First-principles data

Zn6AuMn [P4/mmm]
functional: vdW-DF-cx
DOS within ~0.4 eV of EF: 0.336 states/eV per atom
highest spin magnetic moment among all atomic sites: 3.108 Bohr magnetons

Pt2ZrSe4Te2 [P3m1], scandium dopant on a zirconium site, 1 of 4 replaced
functional: r2SCAN+D3(BJ)
DOS within ~0.4 eV of EF: 0.159 states/eV per atom

Zn4Pt4Sr3 [I-43m], barium dopant on a strontium site, with 16.7% barium
functional: MS0
remark: doubtful: the cell isn't fully relaxed
DOS within ~0.4 eV of EF: 0.354 states/eV per atom

BiCu4Mg [F-43m], manganese dopant on a copper site, 1 of 16 replaced
functional: DFT (r2SCAN)
remark: doubtful
DOS within ~0.4 eV of EF: 0.339 states/eV per atom